Task: estimate the r²SCAN+DMFT on the frontier bands at 600 K with U = 3.9 eV and J = 0.49 eV, paramagnetic result for VAlO3 (#148) (u: 3.9, j: 0.49, bands: r2scan, kelvin: 600).
Answer: paramagnet's lasting local moment along one axis by DMFT on the frontier bands 2 μB